DFT results

DFT (PBEsol) predicts that Ba2ZrPbO6 [Fm-3m] has a ν (Hill average) of 0.266, a longitudinal acoustic velocity (polycrystalline average) of 5.784 km s⁻¹, a polycrystalline shear wave velocity of 3.268 km s⁻¹ and a Debye temperature from elastic constants of 438.2 K.